Simulation summary

We ran r2SCAN, with independent particles on tetragonal PdO and found that its film extinction coefficient at 193 nm is 1.55 and its film refractive index at 193 nm is 2.20.

We ran r2SCAN with the gap of HSE06, with independent particles on PdMg₂O₄ [Cmmm, No. 65] and found that its film extinction coefficient at 193 nm is 1.84 and its film refractive index at 193 nm is 1.72.

We ran r2SCAN with the gap of HSE06, with independent particles on SnPt₃K₂S₆ [R3̄m, No. 166] and found that its film extinction coefficient at 193 nm is 1.69 and its film refractive index at 193 nm is 2.18.

We ran r2SCAN with the gap of HSE06, with independent particles on TaAlPb₂O₆ [Fm3̄m, No. 225] and found that its film extinction coefficient at 193 nm is 1.94 and its film refractive index at 193 nm is 2.67.

When Pt₄SeS₃ [I4̄2m, No. 121] is calculated with r2SCAN with the gap of HSE06, with independent particles, the film extinction coefficient at 193 nm is 1.39 and the film refractive index at 193 nm is 2.23.

When OsSrO₃ [Pnma, No. 62] is calculated with r2SCAN, with independent particles, the film extinction coefficient at 193 nm is 0.80, the film refractive index at 193 nm is 2.28 and the absorber thickness for OD = 3 at λ = 193 nm is 130 nm.

We ran r2SCAN, with independent particles on Nb₁₂Ta₆Bi₄O₁₃ [P4/mmm, No. 123] and found that its film extinction coefficient at 193 nm is 2.01, its film refractive index at 193 nm is 1.57 and its absorber thickness for OD = 3 at λ = 193 nm is 54 nm.

When TbZnSn [P63/mmc] is calculated with r2SCAN, with independent particles, the film extinction coefficient at 193 nm is 2.35, the film refractive index at 193 nm is 1.05 and the absorber thickness for OD = 3 at λ = 193 nm is 47 nm.

We ran r2SCAN+rVV10, with independent particles on InBiS₂ [P6₃/mmc, No. 194] and found that its film extinction coefficient at 193 nm is 1.67 and its film refractive index at 193 nm is 1.85.

We ran r2SCAN+U with the gap of HSE06, with independent particles on wolframite-type MoMnO₄ and found that its film extinction coefficient at 193 nm is 1.20 and its film refractive index at 193 nm is 1.97.

We ran r2SCAN with the gap of HSE06, with independent particles on Mg₇Sr₄LiON₇ [P3m1, No. 156] and found that its film extinction coefficient at 193 nm is 1.24 and its film refractive index at 193 nm is 2.18.

When Ca₂Sr₃Ge₂N₆ [C2/c, No. 15] is calculated with r2SCAN with the gap of HSE06, with independent particles, the film extinction coefficient at 193 nm is 1.06 and the film refractive index at 193 nm is 2.33.